DFT results

Crystal, Space group, System, Theory, Remark, Result
WSeS, C2/m, -, GFN1-xTB (tight binding), doubtful, hole mass (harmonic mean over directions) 1.016 m_e
ordered AlP0.125As0.875, R3, "neutral As antisite on the Al site (site 4 of 4), vs. pure elements, 64 atoms/cell", r2SCAN+D3(BJ), doubtful: it includes the strain energy of another functional's geometry, formation energy 1.8 eV
HfAuAg, P4/nmm, "neutral Ag antisite on the Au site, vs. pure elements, 24 atoms/cell", HSE06, doubtful: it includes the strain energy of another functional's geometry, formation energy 0.8 eV
YGe, Pnma, -, PBEsol, -, density of states within about 0.4 eV of the Fermi level 0.487 states/eV per atom
Al5BN3As3, P3m1, -, AM05, -, density of states within about 0.4 eV of the Fermi level 0.113 states/eV per atom
wolframite InTaO4, P2/c, "Ca substituting for In, 1 in 4", r2SCAN, -, lattice constant a 4.909 Å; lattice constant b 5.819 Å; lattice constant c 5.209 Å; mean distance from the doped site to its 6 nearest neighbours 2.302 Å; change in volume per atom 2.495 %
SrCa8Bi6, R-3, -, PBEsol, -, lowest optical phonon at the zone centre (negative if imaginary) 39.54 cm⁻¹
PdAl4Si, R-3m, "Ge on the Al site (4-fold site), 1 in every 16 substituted", PBEsol, -, density of states within about 0.4 eV of the Fermi level 0.323 states/eV per atom
CrMoC, Ima2, -, PBEsol+DMFT, -, largest lasting moment of a d shell in the paramagnet 0.325 μB; largest instantaneous moment of a d shell 1.942 μB; mass enhancement of the quasiparticles 1.255
Ca4Sb2S, I-42d, "neutral Ca monovacancy, simulation box of 28 atoms", MS1, doubtful, net spin moment of the cell 0.136 μB; largest spin moment on one atom 0.071 μB
α-TeVO4(001) slab, -, 12.1 Å thick layer, PBEsol, -, surface energy 0.5 J/m²
SrMnTeO6, P312, -, HSE06, -, lattice constant a 5.065 Å; lattice constant c 5.427 Å; density 5.042 g/cm³; mean distance to the nearest neighbour 1.970 Å; shortest distance between two atoms 1.896 Å
ordered GaP0.625As0.375, R3m, "neutral P monovacancy (site 5 of 5), vs. pure elements, 48 atoms/cell", r2SCAN+D4, doubtful: it includes the strain energy of another functional's geometry, formation energy 4.0 eV
ordered In0.5Ga0.5As, I-42m, "Sn on the In site (site 1 of 2), 1 in every 8 substituted", PBEsol, doubtful, substitution energy 0.7 eV
Y2Au4ZnGa3, C222, "Ni on the Au site (site 2 of 3), 1 in every 12 substituted", PBEsol, -, substitution energy 0.1 eV
MgLa2Rh3Ge4, P-4m2, "neutral Rh-on-Ge antisite (site 1 of 3), 30-atom cell", optB88-vdW, -, density of states within about 0.4 eV of the Fermi level 0.643 states/eV per atom